crystal, method, remark, ρ [g cm⁻³], Young's modulus (Y) [GPa], average number of nearest neighbors per atom, average bond length [Å], formation energy [eV atom⁻¹]
amorphous Te0.45Sb0.28Ge0.21Si0.06, r²SCAN+rVV10, a learned potential made the glass, 5.534, 25.373, 2.893, 2.740, 0.055